Calculated properties

| Formula | Space group | System | Theory | Remark | Result |
|---|---|---|---|---|---|
| YAg$_2$Al | Fm$\bar{3}$m | - | GGA-PBEsol | - | volume 19.1 Å³ per atom |
| Ti$_3$TaCoAl$_5$ | P4mm | (110) surface, 7.9 Å thick film | r²SCAN | doubtful | spin polarisation near the Fermi level 2.11 % |